Computed values

C10H24N2O4 in C2/m
functional: r2SCAN with spin–orbit coupling
valence spin splitting: 0.00 meV
valence spin splitting coefficient α: 0.00 eV Å
conduction spin splitting: 0.00 meV
conduction spin splitting coefficient α: 0.00 eV Å

Rb2SbClF6 in C2/m
functional: r2SCAN with spin–orbit coupling
valence spin splitting: 0.00 meV
valence spin splitting coefficient α: 0.00 eV Å
conduction spin splitting: 0.00 meV
conduction spin splitting coefficient α: 0.00 eV Å

HfTe4Cl6 in P-1
functional: r2SCAN with spin–orbit coupling
valence spin splitting: 0.00 meV
valence spin splitting coefficient α: 0.00 eV Å
conduction spin splitting: 0.00 meV
conduction spin splitting coefficient α: 0.00 eV Å

InSbS in Cm
functional: r2SCAN with spin–orbit coupling
valence spin splitting: 8 meV
conduction spin splitting: 74 meV

Sn2MgO5 in Cmcm
functional: r2SCAN with spin–orbit coupling
valence spin splitting: 0.00 meV
valence spin splitting coefficient α: 0.00 eV Å
conduction spin splitting: 0.00 meV
conduction spin splitting coefficient α: 0.00 eV Å

ZnSrF4 in P2_1/c
functional: r2SCAN with spin–orbit coupling
valence spin splitting: 0.00 meV
valence spin splitting coefficient α: 0.00 eV Å
conduction spin splitting: 0.00 meV
conduction spin splitting coefficient α: 0.00 eV Å

Ca7LiGe3H3 in Pnma
functional: r2SCAN with spin–orbit coupling
valence spin splitting: 0.00 meV
valence spin splitting coefficient α: 0.00 eV Å
conduction spin splitting: 0.00 meV
conduction spin splitting coefficient α: 0.00 eV Å

MgSr3Si2O8 in P-3m1
functional: r2SCAN with spin–orbit coupling
valence spin splitting: 0.00 meV
valence spin splitting coefficient α: 0.00 eV Å
conduction spin splitting: 0.00 meV
conduction spin splitting coefficient α: 0.00 eV Å